{"compound": "Ca4TeSIBr", "space_group": "P2/m", "method": "GGA-PBEsol", "volume [Å³/atom]": 28}
{"compound": "orthorhombic CaYPt2", "space_group": "Amm2", "method": "GGA-PBEsol", "phonon-limited resistivity at 300 K [μΩ cm]": 14}
{"compound": "AuIn2", "space_group": "Fm-3m", "system": "+1% biaxial strain in the (110) plane", "method": "DFT-LDA", "lowest optical phonon at the zone centre (negative if imaginary) [cm⁻¹]": 120.3}
{"compound": "rhombohedral ordered ZnS0.25Se0.25Te0.5", "space_group": "R3m", "method": "DFT-LDA", "hole mass (harmonic mean over directions) [m_e]": 0.206}
{"compound": "monoclinic CuZnInSe3", "space_group": "Cm", "method": "GGA-PBEsol", "calculated band gap [eV]": 0.0}
{"compound": "orthorhombic KTlS3", "space_group": "Cmc21", "system": "[001]–[010] shear strain: +3.38%", "method": "GW (G₀W₀@HSE06)", "calculated band gap [eV]": 2.3}
{"compound": "LaPt2Ge2", "space_group": "I4/mmm", "system": "on the lattice of LaFe2Ge2", "method": "r²SCAN", "density of states within about 0.2 eV of the Fermi level [states/eV per atom]": 0.684}
{"compound": "rhombohedral SbCrF6", "space_group": "R-3", "method": "r²SCAN", "remark": "without LO-TO splitting", "top optical phonon [cm-1]": 565}